Computed values

Task: estimate the DFT (PBEsol) result for the SrAu2ZnGa(100) surface (#119) (d_slab = 12.9 Å).
Answer: work function 3.67 eV

Task: estimate the r2SCAN meta-GGA result for the (0001) surface of Mg4Zn3 (P63/m) (9.2 Å film).
Answer: work function 3.89 eV

Task: estimate the DFT-LDA result for the Ti2TaCu6(10-10) surface (#191) (d_slab = 12.6 Å).
Answer: work function 4.53 eV

Q: What does r2SCAN meta-GGA give for the TaPd8(100) surface (#139) (d_slab = 4.1 Å)?
A: The work function is 4.62 eV.

Q: What does DFT (PBEsol) give for a two-dimensional structure of Nb2CSe2 (remark: doubtful)?
A: The work function is 5.07 eV.

Task: estimate the AM05 result for the SrZnBiSb(100) surface (#139) (d_slab = 11.2 Å).
Answer: work function 3.64 eV

Task: estimate the r2SCAN meta-GGA result for the MoReS2Te2(110) surface (#44) (d_slab = 15.0 Å).
Answer: work function 4.68 eV

Q: What does r2SCAN meta-GGA give for the CoSn4(010) surface (#68) (d_slab = 17.2 Å) (remark: doubtful: this method may have relaxed the cell to another structure than the given one)?
A: The work function is 4.61 eV.

Q: What does r2SCAN meta-GGA give for the (001) surface of Ti5WRu6 (Immm) (6.5 Å film)?
A: The work function is 4.56 eV.

Q: What does DFT-LDA give for the TiPd4(001) surface (#87) (d_slab = 3.8 Å)?
A: The work function is 4.76 eV.

Task: estimate the r2SCAN meta-GGA result for the Zr2ZnSi(010) surface (#38) (d_slab = 5.7 Å).
Answer: work function 3.89 eV

Task: estimate the DFT-LDA result for the ordered W1.5Mo0.5Cr(110) surface (#123) (d_slab = 4.3 Å).
Answer: work function 4.85 eV

Q: What does DFT-LDA give for the MgZn2(001) surface (#15) (d_slab = 4.8 Å)?
A: The work function is 4.03 eV.

Task: estimate the r2SCAN meta-GGA result for the (001) surface of ScHfAg (Pnma) (12.1 Å film).
Answer: work function 3.77 eV

Task: estimate the MVS result for a two-dimensional structure of NbTi2Sn2S10 (#12) (layer number N = 1).
Answer: work function 6.01 eV

Task: estimate the DFT (PBEsol) result for the (110) surface of NbCrN (P4/nmm) (4.2 Å film).
Answer: work function 3.85 eV

Q: What does HSE06 hybrid DFT give for a (111) film of Ir3Rh (about 9 Å thick, with Fe for the outermost Rh) (remark: doubtful)?
A: The work function is 5.39 eV.

Q: What does HSE06 hybrid DFT give for the LuCo2Ge2(100) surface (#139) (d_slab = 3.9 Å)?
A: The work function is 4.42 eV.

Task: estimate the r2SCAN meta-GGA result for the (101) surface of Co2TlSe2 (I4/mmm) (3.6 Å film) (remark: doubtful).
Answer: work function 4.65 eV

Task: estimate the HSE12 result for the TaNb2Si2(101) surface (#127) (d_slab = 12.3 Å).
Answer: work function 3.82 eV

Task: estimate the r2SCAN meta-GGA result for the Ca2Pt2Ge(100) surface (#43) (d_slab = 7.3 Å).
Answer: work function 3.53 eV

Q: What does AM05 give for a film with its surfaces parallel to the (100) planes of Ca2Cu2Ga (thickness ≈ 8 Å, Cd substituted for the outermost Ca)?
A: The work function is 4.15 eV.

Task: estimate the r2SCAN meta-GGA result for a film with its surfaces parallel to the (100) planes of Mg2Ir3Zn6 (approximately 9 Å thick, indexed in the ordered unit cell, with In on the outermost Mg sites).
Answer: work function 4.27 eV

Q: What does r2SCAN meta-GGA give for the (100) surface of Mg4Bi2N (I4/mmm) (10.9 Å film)?
A: The work function is 4.20 eV.

Q: What does r2SCAN meta-GGA give for the (11-20) surface of Zr2Zn2GaAl (P-6m2) (6.4 Å film)?
A: The work function is 4.59 eV.

Task: estimate the r2SCAN meta-GGA result for the Sc3Rh(010) surface (#62) (d_slab = 8.4 Å).
Answer: work function 2.99 eV

Task: estimate the HISS result for the Au6In3Sb2(001) surface (#14) (d_slab = 4.9 Å) (remark: doubtful: the cells may differ in a second way, such as a distortion that only some of them made, so their differences needn't come from the stated change).
Answer: work function 4.51 eV

Q: What does WC give for the Nb6NiCu(100) surface (#139) (d_slab = 6.9 Å)?
A: The work function is 4.06 eV.

Q: What does HSE06 hybrid DFT give for the Ag5F6(010) surface (#12) (d_slab = 14.6 Å)?
A: The work function is 6.33 eV.

Q: What does HSE06 hybrid DFT give for the Ti2Pt3Cu3(10-10) surface (#155) (d_slab = 8.1 Å)?
A: The work function is 4.39 eV.

Q: What does TASK give for the Pt3AuZn2(110) surface (#123) (d_slab = 10.1 Å)?
A: The work function is 4.73 eV.

Task: estimate the DFT (PBEsol) result for the ZrTiPdIn(110) surface (#99) (d_slab = 8.5 Å).
Answer: work function 4.05 eV